Calculated properties

Within PET-OMat-S (machine-learned potential), Hf₂NbMo₃N₆ (P-62m) is found to have a compression modulus of 312 GPa. ordered ZnSe₀.₅Te₀.₅ (P3m1) was studied in PET-OMAD-S (machine-learned potential), where its compression modulus equals 55 GPa.